First-principles data

Crystal	Space group	System	Theory	Remark	Result
Ba4SSe3	Cmmm	-	r2SCAN meta-GGA	without LO-TO splitting	highest zone-center phonon frequency 176 cm⁻¹
MnPt5	Cmmm	+2% isotropic strain within the (010) plane	DFT (PBEsol)	-	net magnetic moment 0.74 μB per atom